Calculated properties

When the lithium tin oxide Li8SnO6 [P6_3cm, #185] is calculated with PBE, the conduction-band effective mass is 0.60 m_e.

We ran GLLB-SC on the gallium aluminum phosphide GaAlP2 [Pmc2_1, #26] (+2.25% shear, axes [010] and [001]) and found that its conduction-band effective mass is 0.32 m_e.